Simulation summary

indium gallium zinc oxide InGaZnO₄ (P2/m), pair made of the indium vacancy and a hydrogen interstitial, Ga and Zn ordered in rows, charge -1, spin 1/2, on the In site with 6 O at a mean 2.19 Å, about Cs symmetry, nucleus: Ga with 5 O at 1.87 to 2.17 Å, 4.8 Å from the atom with the most spin, mean of 2 alike | r2SCAN on HSE06 geometries (remark: the isotropic part lacks core polarization; in a test radical the isotropic part was over 25% off the all-electron value) | Fermi contact term for ⁶⁹Ga: -7.92 MHz | ⁶⁹Ga anisotropic hyperfine parameter b (A∥ = a + 2b): 0.31 MHz